First-principles data

r2SCAN meta-GGA run on monoclinic Ga2SrO4 (P21/c), neutral missing Sr atom, 4e site (0.46, 0.74, 0.15), under Sr-rich conditions finished: ΔE_f without atomic relaxation = 11.70 eV, change in total magnetic moment = 2 μB
r2SCAN+rVV10 run on GeAsTe3 (P-31m), neutral As vacancy, As-rich finished: ΔE_f without atomic relaxation = 1.41 eV
r2SCAN meta-GGA run on orthorhombic Fe2C (Pnnm), neutral missing C atom, carbon-rich environment finished: ΔE_f without atomic relaxation = -0.34 eV, change in total magnetic moment = 2.7 μB
r2SCAN meta-GGA run on La2ScMgO (P4/mmm), neutral Mg vacancy, Mg-rich finished: ΔE_f without atomic relaxation = 1.79 eV, change in total magnetic moment = 0.0 μB